Computed values

HSE06 ΔSCF on r²SCAN+rVV10 geometries gives a C atom (bonded to H, C and N; one of 2 alike) of intact adsorbed imidazole on dehydrated amorphous SiO2 with strained, exposed Si sites and 1.4 free OH/nm² (adsorption density 0.69 nm⁻²) (remark: not checked against measurements; one small patch, and a learned potential made the glass; the surface is metastable, as it has a lower form) a core-level C 1s binding-energy shift (relative to C bonded to H, C and N in gaseous imidazole, 1.37 and 1.37 Å from its heavy neighbours) of 1.84 eV. HSE06 ΔSCF on r²SCAN+rVV10 geometries predicts that a C atom (in C6H15O3Si; bonded to 2 H, O and C; one of 3 alike) of the adsorbed product of the step O-H* + Si(OEt)4 → O-Si(OEt)3* + EtOH on hydroxyl-covered (0001) face of alpha-Al2O3 bearing 15.3 bridged OH groups per square nanometre (adsorption density 0.73 nm⁻²) (remark: not checked against measurements; the product may have lower forms) has a core-level C 1s binding-energy shift (relative to C bonded to 2 H, O and C in gaseous Si(OEt)4) of -0.68 eV. RPBE ΔSCF on r²SCAN+rVV10 geometries gives a C atom (bonded to H, 2 C and Ru, and to 2 Ru of the surface) of intact adsorbed (benzene)(1,3-cyclohexadiene)ruthenium on pristine ruthenium (0001) substrate (adsorption density 0.99 nm⁻²) (remark: not checked against measurements; partly dissociated, with a bond stretched by over 18%; at best metastable, as a reacted form is lower) a core-level C 1s binding-energy shift (relative to C bonded to H, 2 C and Ru in gaseous Ru(C6H6)(chd), 1.42, 1.43 and 2.13 Å from its heavy neighbours, after adding the adsorbate-free surface's work function) of -0.09 eV. RPBE ΔSCF on r²SCAN+rVV10 geometries predicts that a C atom (bonded to 3 H and C; one of 3 alike) of intact adsorbed AlEt3 on Ir(111)-(2×2)-O (θ = 1/4, fcc sites) (adsorption density 0.98 nm⁻²) (remark: not checked against measurements; at best metastable, as a reacted form is lower) has a core-level C 1s binding-energy shift (relative to C bonded to 3 H and C in gaseous AlEt3, after adding the adsorbate-free surface's work function) of -1.46 eV.